Compound & Symmetry & Case & Functional & Result \\
\hline
Ta$_{5}$Nb$_{4}$Mo & No. 123 & - & r²SCAN & elastic constant (C11) 285 GPa; elastic constant (C12) 156 GPa; elastic constant (C13) 153 GPa; elastic constant (C33) 275 GPa; elastic constant (C44) 44.5 GPa; elastic constant (C66) 39.8 GPa \\
Pd$_{8}$Ag & No. 139 & - & r²SCAN & elastic constant (C11) 258 GPa; elastic constant (C12) 106 GPa; elastic constant (C13) 151 GPa; elastic constant (C33) 210 GPa; elastic constant (C44) 77.5 GPa; elastic constant (C66) 26.8 GPa \\
MgSb$_{2}$F$_{8}$ & No. 12 & - & r2SCAN+rVV10 & electrons per atom (filled shells, Sb 5s) 1.7; band centre from the valence band top (filled shells, Sb 5s) -5.32 eV; electrons per atom (filled shells, Sb 5p) 1.1; band centre from the valence band top (filled shells, Sb 5p) -4.45 eV; electrons per atom (filled shells, F 2p) 5.7; band centre from the valence band top (filled shells, F 2p) -3.78 eV \\
PaOSI & No. 160 & - & r2SCAN+rVV10 shifted to the HSE06 gap & calculated onset above band gap 0.16 eV; onset of direct absorption at 10 per μm 1.98 eV; direct absorption at 589 nm 14 per μm; efficiency of an ideal solar cell 0.5 μm thick by direct absorption 23.4 % \\
FePS & Pmn21 & - & r²SCAN & bulk modulus 150 GPa \\
Sr$_{3}$Ce$_{2}$ZrN$_{6}$ & No. 12 & - & r2SCAN + spin-orbit coupling & valence spin splitting 0.00 meV; valence spin splitting coefficient α 0.00 eV Å; conduction spin splitting 0.00 meV; conduction spin splitting coefficient α 0.00 eV Å \\
Tl$_{3}$In$_{2}$Br$_{6}$ & No. 12 & - & r2SCAN+rVV10 & plasma frequency 1.87 eV; rms Fermi velocity 6.70 ×10⁵ m/s; resistivity times mean free path 94.7 ×10⁻¹⁶ Ω m²; lowest plasma frequency 0.09 eV; highest plasma frequency 2.29 eV; resistivity times mean free path along best axis 62.4 ×10⁻¹⁶ Ω m² \\
MnIr$_{2}$ & No. 62 & - & r²SCAN & calculated band gap with spin-orbit coupling 0.00 eV \\
Mg$_{5}$IrAu$_{2}$ & No. 55 & - & r²SCAN & permittivity at 633 nm (ε1) -13; permittivity at 633 nm (ε2) 21 \\
K$_{2}$Cu$_{2}$NpS$_{4}$ & No. 12 & 237Np Mössbauer spectrum & r²SCAN & isomer shift against NpAl2 (Np) 1 mm/s \\
Cs$_{3}$MoF$_{6}$ & No. 139 & - & r2SCAN+U & net moment 0.3 μB per atom \\
TlP$_{4}$N$_{7}$ & No. 31 & - & r²SCAN & nearest neighbours (P–N) 1.58 Å; nearest neighbours (Tl–N) 2.86 Å \\
Ba2CoNbO6 & I4/mmm & - & r2SCAN+U & electron mass (in the ab plane) 4.8 m_e; electron mass (along c) 2.4 m_e \\
Sc$_{2}$ZrAs & No. 63 & - & r²SCAN & electrons per atom (filled shells, As 4p) 4.1; band centre from the Fermi level (filled shells, As 4p) -3.61 eV \\
TiBe$_{2}$ & No. 227 & - & r²SCAN & field gradient Vzz (Ti) 0.00 ×10²¹ V/m²; field gradient Vzz (Be) 0.19 ×10²¹ V/m²; field gradient's asymmetry (Be) 0.00; quadrupole coupling size (Be) 0.245 MHz; highest NQR line (Be) 0.123 MHz \\
Ba$_{2}$Ag$_{2}$Br & No. 166 & - & r2SCAN+rVV10 & colour CIELAB (L*) 73; colour CIELAB (a*) -2; colour CIELAB (b*) 12; colour CIELAB (C*) 13 \\
Ti$_{4}$Rh$_{5}$Ga & No. 123 & - & r²SCAN & absorption of a small sphere in water (400 to 700 nm) 9.3 μm²/μm³; absorption of a small sphere in water (700 to 1350 nm) 7.4 μm²/μm³ \\
Pt$_{7}$InB$_{2}$ & No. 21 & - & r²SCAN & plasma frequency 4.08 eV; rms Fermi velocity 4.79 ×10⁵ m/s; resistivity times mean free path 15.3 ×10⁻¹⁶ Ω m²; lowest plasma frequency 2.90 eV; highest plasma frequency 4.65 eV; resistivity times mean free path along best axis 12.3 ×10⁻¹⁶ Ω m² \\
KNaAmF$_{6}$ & No. 2 & - & r2SCAN shifted to the HSE06 gap & onset of direct absorption at 1 per μm 3.24 eV; calculated onset above band gap 0.03 eV; onset of direct absorption at 10 per μm 4.96 eV; direct absorption at 589 nm 0.00 per μm; efficiency of an ideal solar cell 0.5 μm thick by direct absorption 2.2 % \\
Ba$_{2}$Pd$_{5}$Sn$_{3}$ & No. 72 & - & r²SCAN & volume 24 Å³ per atom \\
KYbP$_{2}$O$_{7}$ & No. 14 & - & r²SCAN & energy above hull 0.0 meV/atom; cohesive energy 5.48 eV/atom; density 3.82 g/cm³; formation energy with spin-orbit coupling -2.810 eV/atom \\
Sc$_{2}$CuAg & No. 123 & - & r²SCAN & states at the Fermi level 0.65 per eV per atom \\
La$_{2}$CuScS$_{5}$ & No. 62 & - & r2SCAN shifted to the HSE06 gap & refractive index at long wavelengths 2.71; electronic permittivity 7.35; refractive index at 589 nm 2.97; birefringence at long wavelengths 0.032; birefringence at 589 nm 0.051; onset of direct absorption at 1 per μm 2.15 eV \\
Y$_{4}$ScAu$_{5}$ & No. 123 & - & r²SCAN & bulk modulus 98 GPa \\
CaTaVIr$_{2}$ & No. 119 & - & r²SCAN & nearest neighbours (Ta–Ir) 2.52 Å; nearest neighbours (V–Ir) 2.52 Å; nearest neighbours (Ca–Ir) 3.32 Å \\
LiAcVN$_{3}$ & No. 63 & - & r2SCAN shifted to the HSE06 gap & refractive index at 589 nm (along a) 3.48; refractive index at 589 nm (along b) 3.08; refractive index at 589 nm (along c) 3.65 \\
In6SnBi4 & P-6m2 & - & r2SCAN+rVV10 & energy of formation 0.1 eV per atom \\
Nb2OsPtSn2 & I-42d, #122 & - & r2SCAN shifted to the HSE06 gap & refractive index at long wavelengths 4.36; electronic permittivity 19.0; refractive index at 589 nm 6.62; birefringence at long wavelengths 0.008; birefringence at 589 nm 0.089; onset of direct absorption at 1 per μm 1.72 eV \\
Pd$_{7}$GeSb$_{2}$ & No. 139 & - & r²SCAN & elastic constant (C11) 177 GPa; elastic constant (C12) 128 GPa; elastic constant (C13) 127 GPa; elastic constant (C33) 199 GPa; elastic constant (C44) 69.9 GPa; elastic constant (C66) 68.4 GPa \\
SrCoO3 & C2221 & - & r2SCAN+U & mean spins with what they induce (Co) 1 μB \\
AuAlSe$_{2}$ & No. 11 & - & r2SCAN+rVV10 & states at Fermi level with spin-orbit coupling 0.06 per eV per atom \\
C$_{6}$H$_{16}$Br$_{6}$N$_{4}$O$_{4}$Re & No. 2 & - & r2SCAN+rVV10 & electron density of states mass 3.8 m_e; effective density of conduction states at 300 K 1.9e+20 per cm³; distance to the next conduction band of its spin 0.01 eV; distance to the conduction bottom of the other spin 0.47 eV; hole mass 6.4 m_e; hole density of states mass 5.1 m_e \\